At the DFT (PBEsol) level, VWO₄ (Cmmm) (spins alternating (010) planes) (remark: doubtful: it includes the strain energy of another functional's geometry) shows an energy difference E − E_FM (reference initialized as FM) of 19.79 meV per V atom. At the DFT (PBEsol) level, MnCdTe₂ (Pm) shows a V/N of 32 Å³ per atom. At the MACE-MPA-0 (machine-learned potential) level, Ni₂Pd₂Rh₃ (R3m) shows a V/N of 14 Å³ per atom. According to DFT (LDA), Nb₄SiCN₂ (C2/m) (+4.5% biaxial strain in the (001) plane) has a DOS within ~0.2 eV of E_F of 0.441 states/eV per atom, an E_strain of 57.10 meV/atom and an average in-plane stress (tensile positive) of 13.95 GPa. At the DFT (PBE) level, D022 niobium trialuminide shows a frequency of the lowest Γ-point optical mode (negative values denote imaginary frequencies) of 161.1 1/cm. At the DFT (PBE) level, ordered Zr₀.₅Ti₀.₅O₂ (I-4m2) (+4.5% biaxial strain in the (001) plane, other dimensions held) shows a ⟨d_NN⟩ of 2.047 angstrom, a d_min(Ti–first shell) of 1.995 angstrom and a longest Ti–X distance (X = first-shell neighbor) of 2.085 angstrom. According to DFT (PBE), CuNi (P-6m2) has a unit-cell edge length a of 2.509 angstrom, a c-axis lattice parameter of 4.167 angstrom, a density of 8.938 g cm⁻³ and a ⟨d_NN⟩ of 2.509 angstrom. At the DFT (PBEsol) level, VNb₄TaN₆ (P4/mmm) (at 2.5 GPa) shows a unit-cell edge length a of 3.061 angstrom, a c-axis lattice parameter of 12.99 angstrom, a density of 9.376 g cm⁻³, a ⟨d_NN⟩ of 2.120 angstrom, a d_min(Nb–first shell) of 2.101 angstrom and a longest Nb–X distance (X = first-shell neighbor) of 2.267 angstrom.